First-principles data

O vacancy occupied by a single H atom in amorphous In-Ga-Mg-O (In:Ga:Mg = 1:1:1), at EF = E_CBM, against ½O2 and ½H2 by HISS (remark: a learned potential made the glass; not checked against measurements; some of its traps are shallow in r2SCAN, and may ionise in a larger cell) -> std. dev. of formation energy over sites, q = -1 0.65 eV
O vacancy occupied by a single H atom in amorphous In-Sn-Zn-O (In:Sn:Zn = 4:1:1), at EF = E_CBM, against ½O2 and ½H2 by DFT (r2SCAN) (remark: a learned potential made the glass; not checked against measurements; some of its traps are shallow in r2SCAN, and may ionise in a larger cell; at some sites another trap is over 1 eV lower) -> std. dev. of formation energy over sites, q = -1 0.74 eV
interstitial H in non-crystalline Sn-Zn oxide of metal ratio Sn:Zn = 2:1, EF − E_CBM = 0, Δμ = 0 with respect to ½H2 by HSE06 (relaxed in HSE06) (remark: a learned potential made the glass; not checked against measurements; some of its traps are shallow in r2SCAN, and may ionise in a larger cell) -> std. dev. of formation energy over sites, q = -1 0.59 eV
O vacancy occupied by a single H atom in amorphous In-Si-Zn-O (In:Si:Zn = 3:1:2), at EF = E_CBM, against ½O2 and ½H2 by HSE06 (relaxed in HSE06) (remark: a learned potential made the glass; not checked against measurements) -> std. dev. of formation energy over sites, q = +1 0.33 eV
oxygen vacancy (V_O) in amorphous indium tin zinc oxide with In:Sn:Zn = 3:1:2, EF − E_CBM = 0, Δμ = 0 with respect to ½O2 by DD-PBE0 (remark: a learned potential made the glass; not checked against measurements) -> std. dev. of formation energy over sites, q = +2 0.53 eV
interstitial O in non-crystalline Ga-Zn oxide of metal ratio Ga:Zn = 1:2, EF − E_CBM = 0, Δμ = 0 with respect to ½O2 by DD-PBE0 (remark: a learned potential made the glass; not checked against measurements, and a related check on crystals missed) -> std. dev. of formation energy over sites, q = 0 0.30 eV, std. dev. of formation energy over sites, q = -2 0.27 eV
chlorine incorporated in place of oxygen in the amorphous InGaZnO4 network, at EF = E_CBM, against ½Cl2 and ½O2 by DFT (r2SCAN) (remark: a learned potential made the glass; not checked against measurements) -> std. dev. of formation energy over sites, q = +1 0.70 eV
V_O in amorphous In-Sc-O (In:Sc = 5:1 at. ratio), EF − E_CBM = 0, Δμ = 0 with respect to ½O2 by HSE06 (relaxed in HSE06) (remark: a learned potential made the glass; not checked against measurements; at some sites another trap is over 1 eV lower) -> std. dev. of formation energy over sites, q = 0 0.68 eV
F on O's site in amorphous Ga2O3, Fermi level at the conduction band minimum, against ½F2 and ½O2 by hybrid DFT (HSE06) (remark: a learned potential made the glass; not checked against measurements) -> std. dev. of formation energy over sites, q = +1 0.33 eV
an O vacancy holding one H in amorphous In-Sn-Zn oxide (In:Sn:Zn = 1:1:1), Fermi level at the conduction band minimum, against ½O2 and ½H2 by HSE06 (relaxed in HSE06) (remark: a learned potential made the glass; not checked against measurements) -> std. dev. of formation energy over sites, q = +1 0.25 eV